Within r2SCAN meta-GGA, the 13 non-hydroxyl O atoms (those within 4 Å of the defect) at interstitial H (charge +1; as a hydroxyl; nearest metals Zn at 2.4 Å, Zn at 2.6 Å, In at 2.7 Å, Ga at 3.0 Å and In at 3.0 Å) in amorphous InGaZnO4 (cooled at 270 K/ps) (remark: not checked against measurements; a learned potential made the glass; includes a lasting rearrangement of the glass; without the cell's charged background, about 0.2 eV higher per unit of positive charge) is found to have a mean O 1s ΔBE (initial state, same atoms, defective minus defect-free) of 0.03 eV.